{"formula": "AsSbSe2Te", "sg": "R3m, rhombohedral", "xc": "PBE+D3(BJ)", "remark": "doubtful: the gap is so narrow that the bands may be inverted", "directionally averaged hole effective mass (harmonic mean) [m_0]": 0.119}
{"formula": "GaB2P3", "sg": "P3m1", "xc": "HSE06@PBE", "theoretical minimum direct band gap [eV]": 1.994}